double perovskite Ca<sub>2</sub>MnReO<sub>6</sub>
functional: r2SCAN+U
avg. Bader charge (Ca): 1.61 e
avg. Bader charge (Mn): 1.58 e
avg. Bader charge (Re): 2.80 e
avg. Bader charge (O): -1.27 e

cubic Cs<sub>2</sub>SrCaI<sub>6</sub> [Fm-3m, #225]
functional: r2SCAN+rVV10
avg. Bader charge (Cs): 0.88 e
avg. Bader charge (Sr): 1.52 e
avg. Bader charge (Ca): 1.51 e
avg. Bader charge (I): -0.80 e